Computed values

L12 PtNi3(111) surface [Pm-3m], 6.3 Å film; PBE; net magnetic moment μ: 0.7 Bohr magnetons per atom
Co3 Ge2(11-20) surface [P-6m2], 3.9 Å film; PBEsol; work function φ: 4.9 eV
Mo1 Nb1 Se4 [P-6m2], substitutional tungsten on the molybdenum site, 1 in 4; rev-vdW-DF2; density of states N(E) averaged over approximately E_F ± 0.4 eV: 0.406 states/eV per atom
TiIrO4 [Cmmm], neutral H interstitial, 24-atom cell, from the pure elements; SCAN (remark: doubtful: it includes the strain energy of another functional's geometry); formation energy: -0.4 eV
rock-salt GaN [Fm-3m], neutral N interstitial, 32-atom cell; PBE (remark: doubtful: the moment doesn't fit the electron count, so bands are partly filled on this k-mesh); M_tot per cell: 0.555 Bohr magnetons; highest spin moment of any atom: 0.097 Bohr magnetons
Hf2TiSe6 [C2/m], sheet, 2 layers; optB88-vdW; E_vac − E_VBM: 5.6 eV
Ga2 H2 Sr1(11-20) surface [P-3m1], 8.9 Å film; WC; work function φ: 3.4 eV
C2 Si1 Ti1(10-10) surface [P63mc], 5.5 Å film; PBE; electron affinity χ: 2.9 eV
As2 Ga2 In1 Sb1(11-20) surface [P3m1], 8.4 Å film; LDA; E_vac − E_VBM: 4.9 eV
AlB2-type CaGa2 [P6/mmm]; PBE; density of states N(E) averaged over approximately E_F ± 0.2 eV: 0.488 states/eV per atom; average band velocity magnitude at E_F: 5.731 10⁵ m/s
Al2 Cd1 [Immm]; MACE-MPA-0 (machine-learned potential) (remark: doubtful: it relaxed to a cell whose proportions differ from the given one's by over 8%); lowest optical phonon frequency at Γ (imaginary shown as negative): 75.59 1/cm
Al2 Ga1 In1 O6 [Cm], neutral vacant aluminum site (6-fold site), 30-atom cell, from the pure elements; PBE (remark: doubtful: it includes the strain energy of another functional's geometry); formation energy: 11.8 eV
Li2AuGa [F-43m], (110) surface, 8.7 Å film; PBEsol; work function φ: 3.9 eV
Al8 Cd1 Cu3 [Cmmm], substitutional gold on the copper site (site 2 of 2), 1 in 6; MACE-MPA-0 (machine-learned potential); substitution energy: -0.7 eV
Cd5 S4 Te1(11-20) surface [R3m], 8.4 Å film; PBEsol; electron affinity χ: 4.2 eV
cadmium(II) chloride (CdCl2) [R-3m], sheet, 2 layers; PET-OMAD-S+D3(BJ) (machine-learned potential); energy of cleavage: 0.3 J m-2